r2SCAN predicts that V₃Al (Pm3̄m) has a net magnetization of 0.32 μB per atom.

r2SCAN predicts that Li₂CuPO₄ (Pmn2₁) has a net magnetization of 0.00 μB per atom.

r2SCAN+U+rVV10 predicts that FeZrCl₆ (P3̄1c) (remark: the magnetic order is undecided) has a net magnetization of 0.00 μB per atom.

vdW-DF-cx predicts that AgCu₂NbSe₄ (I4̄2m) has a net magnetization of 0.00 μB per atom.

HSE06 predicts that NaLu2NbO6 (Pc) has a net magnetization of 0.00 μB per atom.

r2SCAN+D4 gives Ta₂NbBr₇ (I4/mmm) a net magnetization of 0.00 μB per atom.

r2SCAN+rVV10 gives Ba₃PtSe₅ (P6₃/mcm) a net magnetization of 0.00 μB per atom.

r2SCAN predicts that Y₂TlN (P6₃/mmc) has a net magnetization of 0.00 μB per atom.

r2SCAN gives Ca₅Bi₃Cl (P6₃/mcm) a net magnetization of 0.00 μB per atom.

r2SCAN+rVV10 gives Ni₃UO₆ (P1̄) a net magnetization of 0.00 μB per atom.

r2SCAN gives Pt₅SiSb (P4/mmm) a net magnetization of 0.00 μB per atom.

r2SCANh predicts that ordered Li₃Sb₀.₅As₀.₅ (I4₁/amd) has a net magnetization of 0.00 μB per atom.

r2SCAN+U gives K₂NiMnCl₆ (P4/mmm) a net magnetization of 0.00 μB per atom.

r2SCAN predicts that ZrWC₂ (P6₃/mmc) has a net magnetization of 0.00 μB per atom.

r2SCAN+U+rVV10 predicts that Ca2VO4 (Cmce) has a net magnetization of 0.00 μB per atom.

r2SCAN gives NbTcO₄ (P4̄2₁m) a net magnetization of 0.00 μB per atom.

r2SCAN+U+rVV10 predicts that ordered TlTiBr₀.₅Cl₂.₅ (C2) has a net magnetization of 0.00 μB per atom.

r2SCAN predicts that Li₃Hg (I4̄3m) has a net magnetization of 0.00 μB per atom.

r2SCAN gives Zr₃Cd (P4/mmm) a net magnetization of 0.00 μB per atom.

r2SCAN+rVV10 predicts that H₅O₂I (Cm) has a net magnetization of 0.00 μB per atom.

r2SCAN predicts that W₄MnFeB₄ (P4/m) has a net magnetization of 0.00 μB per atom.

PBE predicts that CrMo2O6 (P21/c) has a net magnetization of 0.28 μB per atom.

r2SCAN gives KGdGeTe₄ (P2₁) (remark: the magnetic order is undecided) a net magnetization of 0.00 μB per atom.

r2SCAN+rVV10 gives Cs₄CoS₂I₂ (Immm) a net magnetization of 0.00 μB per atom.

PBE gives double perovskite lanthanum nickel manganese oxide (P2₁/c) a net magnetization of 0.50 μB per atom. Experimentally, it has a saturation moment per atom of 0.496 μB (double perovskite, ceramic, low temperature).

r2SCAN+U gives Mn₂Ge₃O₈ (C2/m) a net magnetization of 0.00 μB per atom.

r2SCAN gives NaLaO2 (I41/amd) a net magnetization of 0.00 μB per atom.

r2SCAN gives LuCoSn (Pnma) a net magnetization of 0.00 μB per atom.

r2SCAN predicts that Fe₃RhB₂ (Fmm2) has a net magnetization of 1.33 μB per atom.

r2SCAN predicts that BaAl₄ (I4/mmm) has a net magnetization of 0.00 μB per atom.

r2SCAN+rVV10 gives PbHgF3 (I4/mmm) a net magnetization of 0.00 μB per atom.

r2SCAN predicts that Li₂ZnSn₅ (I4̄2d) has a net magnetization of 0.00 μB per atom.